{"compound": "SnCdAsP", "space_group": "#24", "method": "HSE06", "calculated band-gap energy [eV]": 0.58}
{"compound": "Cd4AgCu7", "space_group": "#38", "method": "PBE", "calculated band-gap energy [eV]": 0.00}
{"compound": "WGeSi", "space_group": "#38", "method": "PBEsol", "formation energy from the elements [eV per atom]": -0.21}
{"compound": "AlIn2P2As", "space_group": "Cm", "method": "HSE06", "calculated band-gap energy [eV]": 1.90}